DFT-PBEsol run on diamond-cubic Ge (space group Fd-3m), N on Ge's site next to Sb on Ge's site, at the measured lattice, charge 0, C3v symmetry, local vibrational mode: the only one, 2-fold degenerate finished: harmonic frequency calculated in the 64-atom host supercell with one k-point = 563 1/cm
r2SCAN ΔSCF on HSE06 geometries run on Si3N4/Si(001), Si atom (bonded to 2 N at 1.75 to 1.80 Å and 2 Si at 2.31 to 2.47 Å; 1.2 Å into the Si from the interface) in a stack (remark: atoms' shifts narrowly missed their lab check; one small model of the interface; the frozen core made Si's shifts 12% too large in test molecules) finished: Si 2p core-level shift with respect to the mean binding energy in the silicon interior = 1.45 eV
ωB97M-V/SMD//B3LYP-D4 with 12 explicit outer waters run on deprotonation of [Ru(C6H5O7)(H2O)3] to [Ru(C6H5O7)(OH)(H2O)2]⁻ and H⁺ in aqueous solution, ligand, in any protonation state: citrate (remark: this method missed its lab check; the method's mean absolute error on like measurements is 1.6 log units) finished: pK_a at 25 °C = 5.2, standard Gibbs energy of reaction (ΔrG°) at 25 °C = 29.6 kJ mol⁻¹
r2SCAN+rVV10 run on otherwise H-covered Si(001)-2×1, band of the wag of GeH2 bonded to two Si (mixed with the twist of GeH2 bonded to two Si; one mode per cell) at the reacting site before the step Cl* + H* → HCl(g) (with both atoms from the first of two neighbouring top atoms that aren't dimerised (SiH-Cl and GeH-H); each site atom also has an outer H), 2.4 nm² cell (remark: not checked against measurements; this method's intensities are noisy on Si and Ge, and weak ones by twofold or more) finished: absolute IR intensity A per cell (E-field perpendicular to the surface) = 0.0 km/mol
DD-PBE0 on HSE06 geometries run on GaP, Ga vacancy, charge 0, spin 3/2, about Td symmetry, nucleus: P with 4 Ga at 2.36 to 2.38 Å, 3.9 Å from the atom with the most spin, mean of 12 alike finished: spin density integrated over the atom's Voronoi cell = 0.042 electrons
scalar-relativistic Hartree-Fock run on isolated neutral As–Hf atom pair, head-on approach along the lowest potential curve found, at the stated c.m. energy (remark: not checked against measurements) finished: distance of closest approach at 300 eV = 0.897 angstrom, distance of closest approach at 1000 eV = 0.666 angstrom, distance of closest approach at 3000 eV = 0.490 angstrom
RPBE ΔSCF on r2SCAN+rVV10 geometries run on adsorbate-free Ru (0001) facet, C atom (bonded to 3 C and Pt) of intact adsorbed Pt(MeCp)Me3, 0.99 nm⁻² coverage (remark: not checked against measurements; partly dissociated, with a bond stretched by over 18%; at best metastable, as a reacted form is lower) finished: core-level C 1s binding-energy shift (relative to C bonded to 3 C and Pt in gaseous Pt(MeCp)Me3, after adding the adsorbate-free surface's work function) = -1.13 eV
DFT-r2SCAN run on Pca2₁ Hf0.5Zr0.5O2 with 6.25% Gd on cation sites, compensated by vacancies on 1.56% of O sites, 0% biaxially strained (001) film, disorder represented by a single Hf15Zr15Gd2O63 SQS, concerted polarization flip along the tetragonal pathway (remark: not checked against measurements) finished: polarisation switching barrier = 52.7 meV per formula unit, energy of the switched state relative to the initial state, with the dopant sites unchanged = 21.2 meV per formula unit, Ps along c (ΔP/2) = 46.7 μC/cm²
r2SCAN + T-matrix and Boltzmann transport run on MgO, substitutional Nb on the Mg site, charge state +3, free-carrier scattering neglected (remark: this method missed its lab check on dopants that give free carriers; the defect's scattering is probably a little low) finished: κph (T = 300 K, n_def = 1 × 10¹⁷ cm⁻³) = 53.7 W/(m K), 300 K lattice thermal conductivity at a defect density of 1E18 cm-3 = 53.5 W/(m K), kL (300 K, defect conc. 1e19 cm⁻³) = 50.8 W/(m K), lattice thermal conductivity κL (300 K, 1e20 defects/cm³) = 37.2 W/(m K), kL (300 K, defect conc. 1e21 cm⁻³) = 17.0 W/(m K)
PBEsol on rescaled r2SCAN geometries run on cubic ZrN (space group Fm-3m), one Cl atom captured by the Zr monovacancy, Cl coordinated by 6 N and 4 Zr, vacancy formation energy included, Cl from HCl releasing H2, removed Zr referenced to elemental Zr (remark: not checked against measurements) finished: E_sol (no ZPE) = 7.26 eV, zero-point-corrected dissolution energy (zero-point term from r²SCAN) = 7.27 eV
PBEsol (partly with r2SCAN force constants) + T-matrix and Boltzmann transport run on AlSb, substitutional Sn on the Sb site, charge state -1, free-carrier scattering neglected (remark: the same calculation in r2SCAN missed its lab check on dopants that give free carriers; the defect's scattering is probably a little low; the change in the bonds probably reaches beyond the atoms calculated) finished: κph (T = 300 K, n_def = 1 × 10¹⁷ cm⁻³) = 40.8 W/(m K), 300 K lattice thermal conductivity at a defect density of 1E18 cm-3 = 40.7 W/(m K), kL (300 K, defect conc. 1e19 cm⁻³) = 40.2 W/(m K), lattice thermal conductivity κL (300 K, 1e20 defects/cm³) = 36.1 W/(m K), kL (300 K, defect conc. 1e21 cm⁻³) = 23.9 W/(m K)
RPBE + harmonic transition-state theory on rescaled r2SCAN geometries and vibrations run on hexagonal Zr (space group P6_3/mmc), N_i migration, approximately isotropic, value for the fastest direction, N2 gas at 1 bar, hypothetical dilute solid solution with no compound phases (remark: the same calculation in r2SCAN missed its lab check on diffusivities; beyond the dilute limit, so only a formal value) finished: log₁₀ of the permeability Φ (atoms m⁻¹ s⁻¹) at 100 °C = 33.3, log₁₀ of the permeability Φ (atoms m⁻¹ s⁻¹) at 400 °C = 26.6, log₁₀ of the permeability Φ (atoms m⁻¹ s⁻¹) at 800 °C = 23.6